LuAsSe (space group Pnma) by r²SCAN → shear modulus 55 GPa, Young's modulus 135 GPa